Simulation summary

crystal; symmetry; method; result
Co3La2RuSi4; #115; DFT-r2SCAN; "resistivity times mean free path along worst axis 18.2 ×10⁻¹⁶ Ω m²; spin polarisation of current 19 %"
Au4In2Rb; #140; DFT-r2SCAN; resistivity times mean free path along worst axis 28.5 ×10⁻¹⁶ Ω m²
CoFe2Sn3; #65; DFT-r2SCAN; "resistivity times mean free path along worst axis 14.9 ×10⁻¹⁶ Ω m²; spin polarisation of current 49 %"
AgIn3Pd2Y3; #189; DFT-r2SCAN; resistivity times mean free path along worst axis 29.7 ×10⁻¹⁶ Ω m²